Within HSE06 trap levels in a multiphonon trap-assisted tunnelling and Tsu-Esaki device model, fourfold vacancy beside Al in HfO2, 3 nm on 1.6 nm of SiO2 with a dipole of +0.4 V is found to have a log₁₀ of the leakage current density through the gate stack in A/cm² of -4.96.